an As dangling bond (backed by one Al, one Ga and one In) near the interface of Al2O3 on As-terminated In0.5Ga0.5As(001), 1.1 Å into the In0.5Ga0.5As from interface 1, the upper As-terminated (001) face of In0.5Ga0.5As against Al2O3, total charge 0, reaction: among the atoms of As-H + HF, a step that breaks As-H, Al-O and F-H and forms As-As, O-Al, O-Al, Al-O, Al-O and H-H by HISS (remark: one path at one site in one model; a more direct path may be much lower; an end point may not be fully relaxed; may include a change elsewhere in the stack; not checked against measurements) → barrier for the forward reaction 0.17 eV, reverse barrier 1.65 eV